crystal, case, functional, remark, quadrupole coupling C_Q of ⁶⁷Zn [MHz]
amorphous InGaZnO4 of low density (5.53 g/cm³), "Zn atom (bonded to 4 O at 1.91 to 2.09 Å), defect-free, quenched sample 3", LAK on r2SCAN geometries, "such values missed their lab check; a learned potential made the glass; the sign means little, as η is near 1", 28.5